{"formula": "Si0.5Ge0.5(100)-(2×1), with one H on each dimer atom, after adsorbing 4.9 HCl per nm²", "case": "1.23 nm² cell", "xc": "r2SCAN+rVV10", "remark": "a rebuilt layer, which a real surface needn't reach; one random arrangement of the alloy; this method missed its lab check on level shifts", "E_vac(modified) − E_vac(unmodified), each relative to the potential deep in the slab [eV]": 0.58}
{"formula": "hydroxylated (101) surface of α-cristobalite SiO2, initially with 4.9 single silanol groups nm⁻², after adsorbing 2.5 HCl nm⁻²", "case": "cell area 1.63 nm²", "xc": "rev-vdW-DF2//r2SCAN+rVV10", "E_vac(modified) − E_vac(unmodified), each relative to the potential deep in the slab [eV]": 0.74}
{"formula": "Si(100) 2×1 with each dimer OH-capped on one atom and H-capped on the other, the OH-capped atoms all on the same side of the row, and 0.8 Cl per nm² substituted for OH", "case": "cell area 1.18 nm²", "xc": "RPBE//r2SCAN+rVV10", "remark": "r2SCAN+rVV10 missed its lab check on level shifts", "E_vac(modified) − E_vac(unmodified), each relative to the potential deep in the slab [eV]": 0.38}
{"formula": "amorphous HfO2 with 6.7 OH/nm² after adsorption of 1.7 HCl/nm²", "case": "cell area 1.20 nm²", "xc": "HSE06//r2SCAN+rVV10", "remark": "one patch of a glass that a learned potential made", "E_vac(modified) − E_vac(unmodified), each relative to the potential deep in the slab [eV]": 0.50}
{"formula": "F-substituted hydroxylated α-Al2O3(0001), initially 15.3 bridging OH per nm², with 15.3 per nm² of them replaced by F", "case": "cell area 1.37 nm²", "xc": "HSE06//r2SCAN+rVV10", "E_vac(modified) − E_vac(unmodified), each relative to the potential deep in the slab [eV]": 3.57}
{"formula": "initially clean β-Si3N4(10-10) surface after adsorption of 2.3 HCl molecules per nm²", "case": "cell area 1.32 nm²", "xc": "HSE06//r2SCAN+rVV10", "remark": "a rebuilt layer, which a real surface needn't reach", "E_vac(modified) − E_vac(unmodified), each relative to the potential deep in the slab [eV]": -0.42}
{"formula": "(0001) surface of GaN, three quarters of its topmost gallium atoms capped by OH and the remainder by H2O, following adsorption of 5.7 HF per square nanometer", "case": "cell area 1.05 nm²", "xc": "HSE06//r2SCAN+rVV10", "remark": "a rebuilt layer, which a real surface needn't reach; the polar slab has an unscreened field; the starting surface has a lower form", "E_vac(modified) − E_vac(unmodified), each relative to the potential deep in the slab [eV]": 0.54}
{"formula": "initially bare wurtzite ZnO(10-10), after adsorbing 3.0 HCl per nm²", "case": "1.34 nm² cell", "xc": "rev-vdW-DF2//r2SCAN+rVV10", "E_vac(modified) − E_vac(unmodified), each relative to the potential deep in the slab [eV]": 0.65}